Simulation summary

AM05 run on Nb2Ti3V4 in No. 164, biaxially strained by -1% in the (0001) plane finished: average DOS within approximately ±0.2 eV of the Fermi level = 1.339 states/eV per atom
r2SCAN run on Ti4Mo3 in No. 8, biaxially strained by +2% in the (010) plane finished: length of lattice vector a = 10.24 angstrom, cell parameter along the b axis = 3.125 angstrom, c lattice constant = 7.333 angstrom, density = 6.870 g/cm3, average nearest-neighbor distance = 2.664 angstrom, smallest first-neighbour distance of molybdenum = 2.591 angstrom
r2SCAN run on CaSc2SiO6 in Cc, on the lattice of CaAl2SiO6 (remark: doubtful) finished: electron band mass = 3.06 m_e
HSE06 run on Sn2WMoSe8 in P3m1, +2.25% shear strain between [0001] and [1-100] finished: calculated E_g = 0.00 eV
r2SCAN run on Lu3C2 in P-3m1 finished: bulk modulus B_0 = 62 GPa
r2SCAN run on Ca2Ni3 in No. 164 finished: frequency of the lowest Γ-point optical mode (negative values denote imaginary frequencies) = 82.17 cm⁻¹
HSE06 run on ordered Zn0.5Cd0.5Bi4 in No. 2 finished: calculated E_g = 0.00 eV
PBEsol run on WGeO4 in P4/mmm, at 6 GPa finished: average DOS within approximately ±0.2 eV of the Fermi level = 0.522 states/eV per atom
PET-OMat-S (machine-learned potential) run on Cs2ZrClBr5 in No. 107 finished: Voigt–Reuss–Hill shear modulus = 3.50 GPa, Hill-averaged Young's modulus = 9.07 GPa, elastic tensor component C11 = 12.38 GPa, elastic tensor component C12 = 4.14 GPa, elastic tensor component C13 = 5.67 GPa, elastic tensor component C33 = 11.14 GPa
PET-OMat-S (machine-learned potential) run on ScCoTiSi2 in No. 12, biaxially strained by +1% in the (100) plane finished: V/N = 15.2 Å³/atom
r2SCAN run on BaSrHfS4 in No. 65 finished: V/N = 26.7 Å³/atom
HSE06 run on La3GeS2 in No. 15 finished: calculated E_g = 0.00 eV